DFT results

* Ni2La2NaN3 in I4/mmm: r2SCAN meta-GGA total magnetic moment per atom 0.0 μB/atom
* CdP4 in P21/c: DFT (PBE) total magnetic moment per atom 0.0 μB/atom
* AlNiLa2O6 in R32: r2SCAN+U (remark: the magnetic order is undecided) total magnetic moment per atom 0.1 μB/atom
* SnRbF3 in Pmn21: rev-vdW-DF2 total magnetic moment per atom 0.0 μB/atom